Task: estimate the LDA result for F6 K2 Si1 (Fm3̄m) (-0.5% (111) biaxial strain).
Answer: lowest optical-branch frequency at the BZ center (negative for an imaginary mode) 80.74 cm^-1, mean clamped-ion dielectric constant 2.027, polarization-averaged long-wavelength refractive index 1.424 and birefringence n_∥ − n_⊥ relative to the optic axis 0.000
In the lab, unstrained F6 K2 Si1 (hieratite, Fm-3m) shows a refractive index of 1.4.

Task: estimate the PBEsol result for CdZnSeTe (P3m1) (+0.8% uniaxial strain along [11-20]).
Answer: lowest optical-branch frequency at the BZ center (negative for an imaginary mode) 36.99 cm^-1

Task: estimate the PET-MAD-S 1.6 (machine-learned potential) result for C1 Hf2 N2 Nb1 (Immm).
Answer: lowest optical-branch frequency at the BZ center (negative for an imaginary mode) 123.6 cm^-1

Task: estimate the PBE result for a two-dimensional crystal of Mo1 S2 (uniaxial strain ε_xx = +2%, x ∥ shortest lattice vector).
Answer: lowest optical-branch frequency at the BZ center (negative for an imaginary mode) 272.5 cm^-1

Task: estimate the rev-vdW-DF2 result for Pt1 Te4 W1 (P2/m).
Answer: lowest optical-branch frequency at the BZ center (negative for an imaginary mode) 43.90 cm^-1

Task: estimate the CHGNet 0.3.0 (machine-learned potential) result for ordered Cs₀.₂₅K₀.₇₅Cl (Pm3̄m) (+1.6% (001) biaxial strain, out-of-plane dimension fixed).
Answer: lowest optical-branch frequency at the BZ center (negative for an imaginary mode) 24.39 cm^-1

Task: estimate the PBEsol result for As2 C1 Ca2 Sc2 (P6̄m2).
Answer: lowest optical-branch frequency at the BZ center (negative for an imaginary mode) 77.15 cm^-1

Task: estimate the PBEsol result for alpha-Si₃N₄ (P31c) (-3.6% (0001) biaxial strain).
Answer: lowest optical-branch frequency at the BZ center (negative for an imaginary mode) 182.8 cm^-1 and mean clamped-ion dielectric constant 4.317
Experimentally, unstrained Si3N4 (amorphous) has an electronic permittivity of 4.2.

Task: estimate the PBE result for O2 Sn1 (P3₁21).
Answer: lowest optical-branch frequency at the BZ center (negative for an imaginary mode) 96.31 cm^-1

Task: estimate the EAM (force field) result for Co2 Fe3 (C2/m).
Answer: lowest optical-branch frequency at the BZ center (negative for an imaginary mode) 177.7 cm^-1

Task: estimate the PBEsol result for Pb1 S2 Zn1 (P4̄m2).
Answer: lowest optical-branch frequency at the BZ center (negative for an imaginary mode) 53.18 cm^-1

Q: What does MACE-MPA-0 (machine-learned potential) give for Sc3In2N5 (Immm)?
A: The lowest optical-branch frequency at the BZ center (negative for an imaginary mode) is 96.25 cm^-1.

Task: estimate the PBEsol result for Cu3 Ga1 (Pm3̄m).
Answer: lowest optical-branch frequency at the BZ center (negative for an imaginary mode) 159.2 cm^-1

Task: estimate the SevenNet-l3i5+D3(BJ) (machine-learned potential) result for La1 O8 Ta2 Y1 (P2).
Answer: lowest optical-branch frequency at the BZ center (negative for an imaginary mode) 105.7 cm^-1

Q: What does Tersoff (force field) give for ordered Si₀.₅Ge₀.₅ (Pmma)?
A: The lowest optical-branch frequency at the BZ center (negative for an imaginary mode) is 180.2 cm^-1.

Q: What does PBEsol give for Nb1 O5 Ta1 (Pmc2₁) (+2.4% (010) biaxial strain, out-of-plane dimension fixed)?
A: The lowest optical-branch frequency at the BZ center (negative for an imaginary mode) is 31.81 cm^-1, the mean clamped-ion dielectric constant is 4.155 and the polarization-averaged long-wavelength refractive index is 2.038.

Q: What does PBEsol give for Cd2HgSeTe2 (I-4m2)?
A: The lowest optical-branch frequency at the BZ center (negative for an imaginary mode) is 25.49 cm^-1.

Task: estimate the PBE result for As1 In6 P5 (C222) (-2.4% (001) biaxial strain).
Answer: lowest optical-branch frequency at the BZ center (negative for an imaginary mode) 54.97 cm^-1

Q: What does PBE give for hexagonal ZnSe (+2.4% (101̄0) biaxial strain)?
A: The lowest optical-branch frequency at the BZ center (negative for an imaginary mode) is 53.62 cm^-1.

Q: What does MACE-MPA-0 (machine-learned potential) give for Zn3Cd3STe5 (Pmmm)?
A: The lowest optical-branch frequency at the BZ center (negative for an imaginary mode) is -137.5 cm^-1.

Task: estimate the vdW-DF-cx result for SnTe2 (P-3m1) (on the lattice of PtTe2).
Answer: lowest optical-branch frequency at the BZ center (negative for an imaginary mode) 159.5 cm^-1

Q: What does PET-OMAD-S+D3(BJ) (machine-learned potential) give for ordered WS₁.₅Se₀.₅ (Pmm2) (uniaxially strained by -1% along [001])?
A: The lowest optical-branch frequency at the BZ center (negative for an imaginary mode) is 30.55 cm^-1.

Task: estimate the PBE result for ordered In₀.₅Sc₀.₅N (P3m1).
Answer: lowest optical-branch frequency at the BZ center (negative for an imaginary mode) 120.1 cm^-1, mean clamped-ion dielectric constant 6.951 and polarization-averaged long-wavelength refractive index 2.636

Task: estimate the rev-vdW-DF2 result for S1 Se1 Sn1 (P3̄m1).
Answer: lowest optical-branch frequency at the BZ center (negative for an imaginary mode) 30.51 cm^-1